Formula & Case & Method & Remark & Result \\
\hline
the reaction Ti(N(CH3)2)Cl2* → TiCl2* + N(CH3)2* on Si-terminated C49-TiSi2(021) (axes a < c < b) & - & harmonic transition-state theory on rev-vdW-DF2 & this method missed its lab check on barriers & log10 of the rate constant of the forward reaction in s⁻¹ at 200 °C 11.0; log10 of the rate constant of the forward reaction in s⁻¹ at 300 °C 11.2; log10 of the rate constant of the forward reaction in s⁻¹ at 400 °C 11.4; 300 °C reverse rate constant per site at unit coverages, log10(k/s⁻¹) 7.7 \\
4H-silicon carbide & phosphorus-scandium pair (P_{Si}–Sc_{Si}), 4H polytype, charge +1, spin 1/2, on the quasi-cubic site of Si and the quasi-cubic site of Si, about C1 symmetry, nucleus: Si with 4 C at 1.87 to 1.88 Å, 1.87 Å from the atom with the most spin & PBEsol on HSE06 geometries & the isotropic part lacks core polarization & ²⁹Si isotropic hyperfine coupling constant 14.2 MHz; b(²⁹Si) (A∥ = a + 2b) -0.95 MHz \\
bare aluminum (111) substrate & band of the antisymmetric N-C stretch of CH3 bonded to N (mixed with the rock of CH3 bonded to N; the lower in wavenumber of 2 such; one mode per cell) at the reacting site after the step SiMe3* → SiMe2* + Me* (earlier: SiMe3(NMe2) dissociates at its bond to NMe2), cell area 1.1 nm² & rev-vdW-DF2 & not checked against measurements; the product may have lower forms & IIR per cell (E ⊥ surface) 0.0 km/mol \\
C2H5 on MeCp-covered Rh(111) (MeCp coverage 1.9 nm⁻²) & surface cell area 1.57 nm² & rev-vdW-DF2 & this method missed its lab check on clean surfaces; the clean surface's cell may differ in width & shift in adsorption energy vs. the clean surface (positive if weaker) 0.06 eV \\
a regular Si-O bond near the interface of SiO2 on Ge(001) & 1.8 Å into the amorphous SiO2 from interface 1, total charge 0, reaction: Si-O + H2 → Si-H + H-O & r²SCAN+rVV10 & one path at one site in one model; may include a change elsewhere in the stack; not checked against measurements & ETS − EIS 2.42 eV; barrier height for the reverse reaction 1.19 eV; reaction energy, ΔE 1.23 eV \\
m-zirconium dioxide & tin substitutional on zirconium, total magnetization (μB): 0 for q = 0, 1 for q = -1 & DD-r²SCAN & one charge is never the lowest (negative U); the host also self-traps holes; such values missed their lab check & 0 K emission peak width (FWHM) for capture of a VBM hole by the -1 charge state 0.64 eV \\
structurally reorganized variant of NH2- and NH-bearing amorphous Si3N4 & one impact of a neutral 5 eV Cl atom, incidence ⊥ surface, N 1.12 Å off the incident axis at depth 4.2 Å, Si 0.41 Å off it at depth 5.2 Å, slab T = 0 K, depth from the top host atom (+ below, − above) & r²SCAN molecular dynamics & one trajectory, not a mean; a learned potential made the glass & slab kinetic energy at 74.8 fs 0.92 eV; slab kinetic energy at 85.3 fs 1.22 eV; slab kinetic energy at 131.8 fs 1.56 eV; slab kinetic energy at 182.8 fs 1.74 eV; slab kinetic energy at 253.3 fs 1.47 eV; slab kinetic energy at 310.3 fs 1.41 eV \\
amorphous HfO2 with 6.7 F per nm² & Ti atom (bonded to 4 Cl, and to O and F of the surface) of intact adsorbed TiCl4, coverage 0.84 per nm² & PBEsol ΔSCF on r²SCAN+rVV10 geometries & its lab check passed, but had no case like this; one small patch, and a learned potential made the glass; the surface is metastable, as it has a lower form; its calibration, in a metal, may not carry over; a bond of the surface opens; less sure, as electrons probably drifted into a level that the hole pulls down; less sure for a transition metal in a compound & binding energy Eb of the titanium 2p3/2 level with respect to the vacuum level of the surface without adsorbates (calibrated to one measured line) 463.16 eV \\
a-GaZnO (Ga:Zn = 1:1) & O atom (bonded to 2 Ga and 1 Zn; 3.26 Å from the defect) at an O vacancy holding two H (charge +2; as one H on metal and a hydroxyl; the missing O was bonded to 2 Ga and 1 Zn; nearest metals Ga at 1.8 Å, Zn at 2.2 Å, Ga at 2.9 Å, Zn at 3.1 Å and Ga at 3.2 Å) & DFT-r2SCAN & not checked against measurements; a learned potential made the glass; without the cell's charged background, about 0.2 eV higher per unit of positive charge; with the core hole its sign may differ & initial-state ΔBE(O 1s) vs. the O mean in the defect-free film 0.32 eV; initial-state oxygen 1s core-electron binding energy minus that of the same atom without the defect 0.12 eV \\
a-InGaO (In:Ga = 2:1) & In atom (bonded to 6 O; to 7 O without the defect; 2.41 Å from the defect) at an O vacancy holding two H (charge +2; as one H on metal and a hydroxyl; the missing O was bonded to 1 In and 2 Ga; nearest metals Ga at 2.0 Å, Ga at 2.1 Å, In at 2.4 Å, In at 3.0 Å and Ga at 3.7 Å) & DFT-r2SCAN & not checked against measurements; a learned potential made the glass; without the cell's charged background, about 0.2 eV higher per unit of positive charge; with the core hole its sign may differ & initial-state ΔBE(In 1s) vs. the In mean in the defect-free film 0.46 eV; initial-state indium 1s core-electron binding energy minus that of the same atom without the defect 0.42 eV \\
the gas-phase protolysis W(NH2)F5 + NH3 → W(NH2)2F4 + HF & - & ωB97M-V//ωB97X-D3(BJ) (ωB97X-V for some structures) & - & transmission coefficient κ (Eckart tunneling, highest TS, 100 °C) 1; transmission coefficient κ (Eckart tunneling, highest TS, 200 °C) 1; transmission coefficient κ (Eckart tunneling, highest TS, 300 °C) 1; transmission coefficient κ (Eckart tunneling, highest TS, 400 °C) 1 \\
Ta(CH3O)4(NH)* → Ta(CH3O)4N* + H* on the N-terminated ε-TaN(10-11) surface & - & RPBE//rev-vdW-DF2 & this method puts whole depositions too far uphill & ΔrE for separately adsorbed species -1.15 eV \\